DFT results

Ru(0001) surface with a monolayer of hydrogen adsorbed at fcc hollow sites, surface Ru atom (bonded to 2 H and 9 Ru, and to C of the adsorbate; 0.1 Å above the adsorbate-free surface's top heavy atom; one of 2 alike) beside reacted CF (turned into CHF (with H from the slab, on Ru)), adsorbed at an areal density of 0.99/nm² / PBEsol ΔSCF on r2SCAN+rVV10 geometries (remark: its lab check passed, but had no case like this; other products may be lower) / Ru 3d5/2 binding energy (referenced to the Fermi level, calibrated to one measured line): 279.85 eV / EB(Ru 3d5/2) − EB(substrate Ru 3d5/2): -0.14 eV
cubic zinc-blende GaN with 4.17% of the cations substituted by Ca and 4.17% by Si, no applied stress, one SQS realization with cell contents Ga44Ca2Si2N48 / HSE06 on r2SCAN+rVV10 geometries (remark: this method missed its lab check) / theoretical bandgap (counting any defect levels): 2.60 eV
N on O's site in amorphous InGaZnO4 (cooled at 270 K/ps), at an O site originally bonded to Ga at 1.82 Å, In at 2.13 Å, In at 2.18 Å / HSE06 (relaxed in HSE06) (remark: a learned potential made the glass; not checked against measurements, and a related check on crystals missed; one site in one model) / reaction energy ΔE for V_O (charge +2) + ½N2 → filled site (charge -1) with EF at the conduction band minimum (negative if favourable): 0.50 eV
gaseous In(CF3), name: (trifluoromethyl)indium / ωB97M-V without VV10//ωB97X-D3(BJ) (remark: not checked against measurements) / isotropic static electronic polarizability: 9.02 Å3
P21/c ZrO2 with 3.12% of the cations replaced by Sr, charge-balanced by O vacancies at 1.56% site concentration, in-plane cell vectors of the polar phase's (001) plane scaled by 0% biaxial strain, own orientation of lowest energy, one special quasi-random Zr31SrO63 cell / HSE06 on r2SCAN+rVV10 geometries (remark: not checked against measurements) / theoretical bandgap (counting any defect levels): 5.24 eV
monolayer SnSe2 supported by a polar CuInP2Se6 monolayer, √3×√3 on 1×1 cells, rotated by 30°, the polar layer strained to fit, as the polar layer's dipole switches from away from SnSe2 to toward it / HSE06 on r2SCAN+rVV10 geometries (remark: not checked against measurements) / ΔVBO (SnSe2 VBM − polar-layer VBM): -0.325 eV / shift of the SnSe2 conduction band minimum relative to that of the polar layer: -0.261 eV / atom-averaged electrostatic potential shift, SnSe2 minus polar layer: 0.334 V
O-vacancy defect near the interface of an amorphous HfO2 film on amorphous InGaZnO4, d = 5.2 Å from interface 2 into a-InGaZnO4, first shell 1 Ga / 2 In / TASK (remark: one site in one model; includes a wider rearrangement of the stack; not converged with the cell's size; a lower structure may be missing; the same calculation in HSE06 missed its lab check) / U_eff (q = +1): -1.91 eV
zinc-blende SiGe (F-43m), P on Si's site next to interstitial H, an ordered alloy, in its lowest form at each charge / DFT (r2SCAN) (remark: not checked against measurements) / algebraically smallest eigenvalue of Pij, the elastic dipole tensor, in the 0 charge state (positive if the crystal expands): 0.2 eV / intermediate principal elastic dipole component, charge 0 (sign convention: positive = expansive): 0.2 eV / maximum eigenvalue of the elastic dipole tensor Pij for q = 0 (positive = expansive): 2.6 eV